Simulation summary

| compound | symmetry | system | functional | result | observed |
|---|---|---|---|---|---|
| hexagonal zirconium iron silicide Zr₂Fe₃Si | P6₃/mmc, No. 194 | - | DFT-r2SCAN | magnetic moment per atom 0.74 Bohr magnetons per atom | - |
| LiSrAs | Pnma | - | DFT-r2SCAN | B0 42 GPa | - |
| monoclinic aluminum hafnium oxide Al₄HfO₈ | C2/m, No. 12 | - | DFT-r2SCAN | B0 180 GPa | - |
| oP10-FeB₄ | - | - | DFT-r2SCAN | G 206 GPa; modulus of elasticity 498 GPa | - |
| olivine Co₂SiO₄ | - | - | r2SCAN+U | B0 148 GPa | bulk modulus = 148 GPa |
| orthorhombic magnesium tungsten nitride Mg₃WN₄ | Pmn2₁, No. 31 | - | DFT-r2SCAN | average volume per atom 12.8 Å^3/atom | - |
| rhombohedral Rh-In-Sn compound Rh₃In₂Sn₂ | R3̄m, No. 166 | - | DFT-r2SCAN | G 52 GPa; modulus of elasticity 138 GPa | - |
| rhombohedral ScSbTe₃ | R3m, No. 160 | - | G0W0 with spin-orbit coupling | computed band gap 0.59 eV | - |
| hexagonal Mn-Cu-Ga compound MnCuGa | P6₃/mmc, No. 194 | (0001) face | DFT-r2SCAN | γ_surf 1.49 J m⁻² | - |
| tetragonal Ti-Fe-Pt compound TiFePt₂ | I4/mmm, No. 139 | (102) face | DFT-r2SCAN | work function φ 4.10 eV | - |
| orthorhombic GaAsS₃ | Cmc2₁, No. 36 | - | rev-vdW-DF2 | density ρ 3.97 g/cc; E_compound − E_competing phases 70 meV atom⁻¹ | - |
| Li4MgGe | P6/mmm | (10-13) surface | DFT-r2SCAN | work function φ 2.87 eV | - |
| cubic iron germanide Fe₁₃Ge₃ | Pm3̄m, No. 221 | - | r2SCAN+DMFT at 600 K with a fixed double counting, paramagnetic | Eg (DMFT, paramagnetic) 0.0 eV; largest DMFT instantaneous on-site magnetic moment (z component) 2.66 Bohr magnetons; DMFT long-time local moment along one axis in the paramagnetic state, maximum over sites 2.42 Bohr magnetons | - |
| monoclinic bismuth iron oxide Bi₂FeO₆ | C2, No. 5 | - | DFT-r2SCAN | E_form -1.20 eV/atom | - |
| SrCrO4 | I41/a | - | r2SCAN+U | G 32 GPa; modulus of elasticity 85 GPa | - |
| Th4Ni2C5 | Pmmm | - | DFT-r2SCAN | DOS(EF) 0.78 per eV per atom | - |